Computed values

Compound	System	Theory	Result
gaseous AgCl(PH3)	-	PBE0-D3(BJ)	Ag-Cl bond length (central atom to ligand) 2.280 angstrom; Ag-P bond length (central atom to ligand) 2.313 angstrom; IAO partial charge of the central Ag atom 0.49 e; Q_Bader of the central Ag 0.37 e
gaseous AgCl(C2H4)⁻	doublet, anion of: chloro(ethylene)silver	ωB97X-D3(BJ)	Ag–Cl interatomic distance 2.381 angstrom; shortest Ag–C bond length (central atom to ligand) 2.151 angstrom; longest Ag–C distance from the central atom to a ligand 2.853 angstrom; C2H4-Ag-Cl angle 160 degrees
gaseous AgCl(CNMe)⁻	doublet, anion of: chloro(methyl isocyanide)silver	ωB97X-D3(BJ)	Ag–Cl interatomic distance 2.365 angstrom; silver–carbon distance (centre to ligand) 2.063 angstrom; θ_C-Ag-Cl 176 degrees
gaseous AgCl(CO)⁻	doublet, anion of: carbonylchlorosilver	ωB97X-D3(BJ)	Ag–Cl interatomic distance 2.378 angstrom; Ag–C interatomic distance 2.106 angstrom; θ_C-Ag-Cl 172 degrees
gaseous AgCl(C2Me2)	C2Me2: 2-butyne	PBE0-D3(BJ)	Ag-Cl bond length (central atom to ligand) 2.278 angstrom; Ag-C bond length (central atom to ligand) 2.257 angstrom; IAO partial charge of the central Ag atom 0.62 e; Q_Bader of the central Ag 0.47 e
gaseous AgCl(PMe3)⁺	doublet, cation of: chloro(trimethylphosphine)silver	ωB97X-D3(BJ)	Ag–Cl interatomic distance 2.312 angstrom; Ag–P interatomic distance 2.401 angstrom; θ_Cl-Ag-P 87 degrees
gaseous AgCl(NH3)	-	PBE0-D3(BJ)	Ag-Cl bond length (central atom to ligand) 2.271 angstrom; Ag-N bond length (central atom to ligand) 2.158 angstrom; IAO partial charge of the central Ag atom 0.50 e; Q_Bader of the central Ag 0.45 e
gaseous AgCl⁻	doublet, anion of: silver monochloride	ωB97X-D3(BJ)	Ag–Cl interatomic distance 2.466 angstrom
gaseous AgCl(CO)	-	PBE0-D3(BJ)	Ag-Cl bond length (central atom to ligand) 2.255 angstrom; Ag-C bond length (central atom to ligand) 1.989 angstrom; IAO partial charge of the central Ag atom 0.61 e; Q_Bader of the central Ag 0.54 e